Simulation summary

Sc4In3Ge [Pmm2, No. 25]; r²SCAN; principal EFG component Vzz at the Ge site: -4.15 ×10²¹ V/m²; germanium electric field gradient (EFG) asymmetry parameter: 0.18; Ge quadrupolar coupling magnitude: 19.6 MHz; highest Ge NQR frequency: 3.27 MHz
NaLaMgTeO6 [P2_1/m, No. 11]; r²SCAN; principal EFG component Vzz at the Na site: -0.67 ×10²¹ V/m²; sodium electric field gradient (EFG) asymmetry parameter: 0.60; Na quadrupolar coupling magnitude: 1.70 MHz; highest Na NQR frequency: 0.897 MHz; principal EFG component Vzz at the La site: -8.20 ×10²¹ V/m²; lanthanum electric field gradient (EFG) asymmetry parameter: 0.11